DFT results

When HfNiGe₂Si₂ (space group C2) is calculated with PBE, the volume is 16.0 Å3/atom. We ran MACE-MPA-0 (machine-learned potential) on lithium silver rhodium oxide (LiAg₃Rh₂O₆) (space group C2/m) (+3% strain applied along the [001] axis) and found that its E(ε) − E(0) is 5.154 meV/atom and its stress along the uniaxial loading direction (positive for tension) is 4.367 GPa.